First-principles data

HSE predicts that Lu2HfN3Br (R-3m) has a theoretical band-gap energy of 2.61 eV.